{"compound": "amorphous In-Zn oxide (In:Zn = 1:3)", "system": "O atom (bonded to 4 Zn at 1.90 to 2.02 Å), defect-free, quenched sample 6", "method": "LAK on r2SCAN geometries", "remark": "such values missed their lab check; a learned potential made the glass", "¹⁷O C_Q [MHz]": 1.44}
{"compound": "diamond(100)-(2×1):H, one H per dimer carbon atom", "system": "etch step (*C)2(*CH)CH + CH3(g) → (*C)2(*CH)C• + CH4(g) (CH3• taking H), cell area 1.01 nm²", "method": "HSE06-D3(BJ)//r2SCAN+rVV10 with a CCSD(T) cluster correction", "remark": "this method missed its lab check on barriers; semilocal DFT tends to lower or remove radicals' barriers", "E_a (from the adsorbed state) [eV]": 0.65, "TS energy relative to isolated reactants [eV]": 0.53, "reverse activation barrier with respect to the adsorbed final state [eV]": 0.67}
{"compound": "TaN", "space_group": "P-6m2", "system": "Sc migration by the vacancy mechanism, on Ta's site, paired with a vacancy of Ta", "method": "DFT (r2SCAN)", "remark": "not checked against measurements", "solute–vacancy binding enthalpy at 0 K (positive when the pair is bound) [eV]": 0.63}
{"compound": "adlayer of Cp on Al/Cu-terminated θ-CuAl2(101)", "system": "supercell area of 1.88 nm²", "method": "optB88-vdW//rev-vdW-DF2", "remark": "not checked against measurements", "mean formation energy per adsorbate at 4.8 per nm², against CH₄(g) and H₂(g) [eV]": 5.66, "mean formation energy per adsorbate at 5.3 per nm², against CH₄(g) and H₂(g) [eV]": 5.86}
{"compound": "amorphous In-Zn-O with In:Zn = 2:1", "system": "O atom (neighbours In at 2.06 Å (which has 5 O), In at 2.09 Å (5 O), In at 2.13 Å (5 O)), defect-free, melt-quenched sample 8, broadened by 1 eV, energy scale aligned to the experimental peak of ZnO", "method": "r2SCAN with half a core hole", "remark": "not checked against measurements; a learned potential made the glass", "oxygen K-edge photoabsorption cross section at peak 1 of 2 [Mb]": 0.96, "peak absorption cross section at the oxygen K edge (2nd peak out of 2) [Mb]": 0.95}
{"compound": "vacancy-compensated Y-doped HfO₂ in the antipolar Pbca structure, 6.25% Y on cation sites, 1.56% V_O on O sites", "system": "film constrained in plane to the (001) net of the polar phase, biaxially strained by +3%, own lowest-energy orientation, alloy modeled by one Hf₃₀Y₂O₆₃ SQS", "method": "r2SCAN+rVV10", "cell volume normalized per cation site [Å3]": 34.34, "mean of the two in-plane normal stresses (positive in tension) [GPa]": 10.7}
{"compound": "amorphous In-Ga-Zn-O (In:Ga:Zn = 2:1:2)", "system": "O atom (neighbours Zn at 1.96 Å (which has 4 O), Zn at 1.97 Å (5 O), In at 2.14 Å (5 O), In at 2.15 Å (6 O)), defect-free, melt-quenched sample 7, broadened by 1 eV, energy scale aligned to the experimental peak of ZnO", "method": "r2SCAN with a full core hole", "remark": "such values missed their lab check; a learned potential made the glass", "rising-edge energy at 0.25 Mb in the O K-edge absorption spectrum [eV]": 532.08, "O K-edge XAS centroid (528–548 eV) [eV]": 538.80, "location of the 1st of 4 maxima in the O K-edge absorption cross-section [eV]": 533.3, "O K-edge photoabsorption peak location (no. 2 of 4) [eV]": 535.5, "position of the 3rd of 4 oxygen K-edge X-ray absorption peaks [eV]": 538.3, "E_peak (O K-edge XAS, peak 4 of 4) [eV]": 546.1}
{"compound": "the reaction Rh(C2H4)2(Cp)* → Rh(cyclo[CCHCHCHCH])(C2H4)2* + H* on Rh(111) precovered with 7.6 CO per nm²", "system": "1.57 nm² cell", "method": "rev-vdW-DF2", "C-H separation at the saddle point for the dissociating bond [Å]": 1.66, "modulus of the imaginary harmonic frequency of the transition structure on a rigid slab [1/cm]": 630, "transition-state net Bader charge of the adsorbate [e]": 0.48, "zero-point energy contribution to the forward activation barrier [eV]": -0.15}